DFT results

formula  symmetry  case  theory  remark  result
TiN(100) surface carrying 2.8 adsorbed oxygen atoms per nm², with no adsorbates beforehand  -  removal of one surface atom as NO(g), surface area of 0.71 nm² per cell  r2SCAN+rVV10  not checked against measurements; a rebuilt layer, which a real surface needn't reach; an upper bound  removal energy (at the easiest site found, with any ligands taken from the surface) 7.28 eV
bare NiSi(010), in the setting Pnma, whose b is the shortest axis  -  surface Ni atom (bonded to 4 Si, and to C and Zn of the adsorbate; 0.2 Å above the adsorbate-free surface's top heavy atom) beside reacted ZnMe2 (split into CH3Zn (on Ni and Si) and CH3 (on Si)), coverage 0.89 per nm²  PBEsol ΔSCF on r2SCAN+rVV10 geometries  its lab check passed, but had no case like this; the thin slab distorts; the surface is metastable, as it has a lower form; its calibration, in a metal, may not carry over; other products may be lower  core-level Ni 2p3/2 binding energy (from the Fermi level, calibrated to one measured line) 852.92 eV
Rh  No. 225  B interstitial at the 60° 1/2⟨110⟩ dislocation, b = 1/2⟨110⟩, line direction ⟨110⟩, slip plane (111), defect spacing of 8.0 Å along the line  PBEsol  the same calculation in r2SCAN missed its lab check in other metals  binding energy to the dislocation (positive if they attract) 0.80 eV
one Na adatom on 2% biaxially tensile-strained free-standing monolayer 1H-MoS2 with two S vacancies, one on each face, as near as they can be  -  adsorption site, 79-atom periodic sheet  HSE06+rVV10 on r2SCAN+rVV10 geometries  -  highest filled level relative to the vacuum (on the atom's side) -5.44 eV; lowest empty level relative to the vacuum (on the atom's side) -4.23 eV
the gas-phase dissociative electron attachment e⁻ + SiH(NH2) → SiH + NH2⁻  -  -  r2SCAN-D4//ωB97X-D3(BJ)  not checked against measurements  thermochemical threshold energy at 0 K 3.82 eV
pseudomorphic Cu film on Rh(111)  -  3 monolayers  r2SCAN+rVV10  the slab's magnetism may be an artefact  work function 4.59 eV; shortest distance from the first layer to substrate Rh 2.60 Å; Bader charge per atom of the first layer 0.09 e; magnitude of the top layer's Hirshfeld spin moment per atom 0.00 μB; top layer's d-band centre relative to the Fermi level -2.40 eV
a-Si3N4 surface bearing 4.3 NH2 groups and 4.3 NH groups per nm²  -  reaction [C2H3O2]* + Hf(OiPr)4 → OiPr* + [C2H3O2]Hf(OiPr)3 (Hf(OiPr)4 = tetraisopropoxohafnium) at a full inhibitor layer of acetic acid (bound by AcOH + NH2* → C2H3O2* + NH3; 4.3 per nm²), 1.16 nm² surface unit cell, gas-phase pressure of 10 Pa  transition-state theory on ωB97M-V//r2SCAN+rVV10  not checked against measurements; crowded by its periodic images; its edge-sharing tetrahedra may be unusually reactive; one patch of a glass that a learned potential made; the slab has a lower form; with estimated vibrations  log10 of the rate constant of the reaction from the adsorbed state in s⁻¹ (250 °C) -8.9
Ru2Si  No. 62  -  RPBE + Boltzmann transport  the same calculation in r2SCAN missed its lab check; the mean free path is too short for Boltzmann transport to be reliable  phonon-limited resistivity at 673 K (along a) 147 μΩ cm; phonon-limited resistivity at 673 K (along b) 70.2 μΩ cm; phonon-limited resistivity at 673 K (along c) 129 μΩ cm; phonon-limited resistivity at 673 K (averaged over directions) 104 μΩ cm
amorphous In-Ga-Zn oxide (In:Ga:Zn = 5:1:6)  -  O atom (bonded to 2 In and 2 Zn; 3.94 Å from the defect) at interstitial H (charge +1; as a hydroxyl; nearest metals In at 2.6 Å, In at 2.6 Å, In at 2.7 Å, In at 2.8 Å and Zn at 3.5 Å)  HSE06 on r2SCAN geometries  such values missed their lab check; a learned potential made the glass; includes a lasting rearrangement of the glass  quadrupole coupling C_Q of ¹⁷O -1.34 MHz
rutile-structured TiO2 with 2 aluminum substituted for titanium and 1 missing oxygen atom per 16 formula units  -  lowest arrangement found, (100) film at 0% biaxial strain, space group Fmm2  LDA  not checked against measurements; functionals give different space groups  strain energy relative to the stress-free cell 0.0 meV per formula unit; mean in-plane stress (positive if tensile) 0.0 GPa
amorphous In-Ga mixed oxide with a molar In-to-Ga ratio of 1:1  -  O atom (bonded to 2 In and 1 Ga; 2.37 Å from the defect) at an O vacancy holding one H (charge +1; as H on metal; the missing O was bonded to 4 In; nearest metals In at 2.2 Å, In at 2.3 Å, In at 2.4 Å, In at 2.5 Å and In at 3.7 Å)  r²SCAN  such values missed their lab check; a learned potential made the glass  quadrupole coupling C_Q of ¹⁷O 4.97 MHz; field-gradient asymmetry η 0.24
a-InGaZnO4 (low density, 5.24 g/cc)  -  In atom (neighbours O at 2.07, 2.14, 2.16, 2.20, 2.28 and 2.60 Å; nearest metal Ga at 2.88 Å; 3.92 Å from the defect) at an O vacancy (charge +2; the missing O was bonded to 1 In, 1 Ga and 1 Zn; nearest metals Zn at 2.2 Å, Ga at 3.0 Å, Zn at 3.4 Å, In at 3.4 Å and Zn at 3.4 Å)  r²SCAN  such values missed their lab check, which had only other elements; a learned potential made the glass; the structure isn't a minimum in HSE06; includes a lasting rearrangement of the glass; the sign means little, as η is near 1  quadrupole coupling C_Q of ¹¹⁵In -299 MHz; field-gradient asymmetry η 0.95
rock salt-type AlN:Sc (41.7% of cations)  -  cell and ions relaxed to zero stress, single Al28Sc20N48 SQS cell  r2SCAN+rVV10  this method missed its lab check  energy relative to the wurtzite phase -23.7 meV per formula unit
Co occupying Mo sites at a symmetric tilt boundary in C11b MoSi2 (boundary plane (112), tilt axis [1-10])  -  with 1.22 solute atoms per square nanometre  PBEsol + Landauer transport  the same calculation in r2SCAN missed its lab check on pure metals' clean boundaries; may not be converged; sensitive to the cell, as the crystal has few channels  specific resistance added to the clean boundary's 1.8 fΩ m²; specific resistance 15.6 fΩ m²; mean electron reflection probability 69.2 %; Landauer conductance per area 0.04448 ×10¹⁵ S/m²
Os2Al3  No. 139  r²SCAN geometry  r2SCAN + Boltzmann transport with a constant mean free path  not checked against measurements  transverse orbital magnetoresistance Δρ/ρ (averaged over three axes, with field times mean free path at 100 T nm) 0.46 %; transverse orbital magnetoresistance Δρ/ρ (averaged over three axes, with field times mean free path at 1000 T nm) 22 %; longitudinal orbital magnetoresistance Δρ/ρ (averaged over three axes, with field times mean free path at 100 T nm) 0.12 %; longitudinal orbital magnetoresistance Δρ/ρ (averaged over three axes, with field times mean free path at 1000 T nm) 7.0 %
BHF2* → BHF* + F* on Ir(211)  -  -  harmonic transition-state theory on rev-vdW-DF2  this method missed its lab check on barriers; only an estimate, as no saddle converged  log10 of the forward rate constant in s⁻¹ (200 °C) 8.0; log10 of the forward rate constant in s⁻¹ (300 °C) 8.6; log10 of the forward rate constant in s⁻¹ (400 °C) 9.0; log10 of the backward rate constant in s⁻¹ (300 °C, per site at unit coverages) 10.0; log10 of the reaction probability per collision from the gas (300 °C) -4.4
hydroxylated rutile SnO2(110), with 4.7 terminal OH and 4.7 bridging OH per nm², after replacing 2.3 OH per nm² by Cl  -  surface area of 1.29 nm² per cell  r2SCAN+rVV10  sensitive to the slab's thickness  highest occupied level of the slab's upper half (relative to vacuum) -7.57 eV; lowest unoccupied level of the slab's upper half (relative to vacuum) -5.72 eV
the gas-phase reaction [AlCl2(NH2)]2 → 2 AlCl2(NH2)  -  -  r2SCAN-D4//PBE0-D3(BJ)  not checked against measurements  dissociation enthalpy at 298 K 280.3 kJ/mol
the gas-phase dissociation SiCl(NMe2)⁻ → Si(NMe2) + Cl⁻  -  -  ωB97M-V//ωB97X-D3(BJ)  not checked against measurements  dissociation energy at 0 K 1.16 eV
[Co(C6H5O7)(OH)(H2O)2]²⁻(aq)  -  distorted octahedral, quartet, ligand bound by 1 alcohol OH and 2 carboxyl O, protonated at coordinated alcohol O; ligand, in any protonation state: citrate  ωB97M-V/SMD//B3LYP-D4 with no outer waters  -  HOMO energy -8.978 eV; LUMO energy (may be a diffuse state) 0.766 eV; continuum solvation energy -833.9 kJ/mol; dipole moment (about the center of mass) 16.84 D
reactant complex of the gas-phase oxidative addition Ru(tmm)(CO)2 + SiH2Cl2 → Ru(SiH2Cl)(tmm)Cl(CO)2  -  singlet; tmm: trimethylenemethane  PBE0-D3(BJ)//ωB97X-D3(BJ)  not checked against measurements  enthalpy at 298 K relative to the separated reactants -134.8 kJ/mol
one iron atom on free-standing monolayer 1H-TaS2 with oxygen in place of one sulfur of the upper face  -  -  RPBE on rev-vdW-DF2 geometries  the same calculation in r2SCAN+rVV10 missed its lab check  binding energy (at its deepest site, against the free atom, positive if bound) 3.60 eV; energy relative to an adatom on the pristine sheet (at its deepest site) -0.05 eV
CCHCHCHCHCC* → CCCHCHCHCC* + H* on Mo(110)  -  -  RPBE//rev-vdW-DF2  not checked against measurements  reaction energy (each species adsorbed separately) -0.16 eV
the gas-phase reaction Rh(allyl)(cod) + NH3 → Rh(NH2)(cod) + propene  -  cod: 1,5-cyclooctadiene  r2SCAN-D4//PBE0-D3(BJ)  not checked against measurements  reaction enthalpy at 298 K 108.6 kJ/mol
reactant complex of the gas-phase ligand exchange RuCp2 + AlCl3 → RuCpCl + AlCpCl2  -  2S+1 = 1  ωB97M-V//ωB97X-D3(BJ)  not checked against measurements  enthalpy at 298 K relative to the separated reactants -62.4 kJ/mol
the reactant complex of the gas-phase protolysis SiCl4 + N2H4 → SiCl3NHNH2 + HCl  -  singlet  ωB97M-V//ωB97X-D3(BJ)  not checked against measurements  enthalpy at 298 K relative to the separated reactants -25.4 kJ/mol
asymmetric 61.9° grain boundary (1 -5 5)/(-7 -1 1) (Σ17) in fcc Ag  -  -  r²SCAN  -  radius of the largest interstitial hole, to the nearest nucleus 2.40 Å
one Sc atom on a perfect, vacancy-free 1H-MoTe2 ML sheet (freestanding)  -  -  RPBE on r2SCAN+rVV10 geometries  the same calculation in r2SCAN+rVV10 missed its lab check  binding energy (at its deepest site, against the free atom, positive if bound) 2.73 eV; energy relative to the free atom (at the transition state for passing through) -0.44 eV
NiCl2 surface with (10-14) orientation  -  reaction Ni(CNCH3)* + CNCH3(g) → Ni(CNCH3)2* at a top Ni atom (originally bonded to 5 Cl), surface area of 1.44 nm² per cell  HSE06-D3(BJ)//r2SCAN+rVV10  not checked against measurements  reaction energy of the ligand's uptake -0.65 eV
O-site F in amorphous In-Zn mixed oxide ([In]:[Zn] = 1:3)  -  at an O position whose bonds measured 1.92 and 2.15 Å to Zn and 2.17 and 2.43 Å to In before the defect was created  HSE06 (relaxed in HSE06)  a learned potential made the glass; not checked against measurements; one site in one model  reaction energy of filling the O vacancy (negative if favourable) (from ½F2, charge 0 when empty and +1 when filled, Fermi level at the conduction band minimum) -4.44 eV; reaction energy of filling the O vacancy (negative if favourable) (from ½F2, charge +2 when empty and +1 when filled, Fermi level at the conduction band minimum) -4.35 eV
substitutional I on the Rh site 0.5 Å below the Si-terminated (011) surface of MnP-type RhSi  -  I relaxes to an off-site position, axes chosen so that b < a < c  r2SCAN+rVV10 on rescaled rev-vdW-DF2 geometries  the same calculation in rev-vdW-DF2 missed its lab check on pure metals  substitution energy (I taken from gaseous HI minus ½ H2, Rh returned to solid Rh) 0.68 eV
the reaction AlHF* → AlH* + F* on Al-terminated RuAl(100)  -  -  optB88-vdW//rev-vdW-DF2  the same calculation in rev-vdW-DF2 missed its lab check  activation barrier from the adsorbed reactant 0.53 eV